| formula | system | theory | remark | Fermi-referenced Mo 3d5/2 XPS binding energy calibrated to a single measured peak [eV] | ΔBE(Mo 3d5/2) vs. the substrate peak [eV] | Mo 3d5/2 XPS shift due to initial-state effects, measured from the substrate's own peak [eV] | core-hole screening contribution to the Mo 3d5/2 BE shift relative to the substrate signal [eV] |
|---|---|---|---|---|---|---|---|
| Mo(110)-(2×1)-O (θ = 1/2, 3-fold hollow sites) | surface Mo atom (bonded to 2 O and 10 Mo, and to Cl of the adsorbate; 1.1 Å below the adsorbate-free surface's top heavy atom) beside reacted SiH2Cl2 (split into ClH2Si (on O) and Cl (on Mo)), surface concentration Γ = 0.89 nm⁻² | r²SCAN ΔSCF on r²SCAN+rVV10 geometries | its lab check passed, but had no case like this; other products may be lower | 228.31 | 0.41 | 0.55 | -0.14 |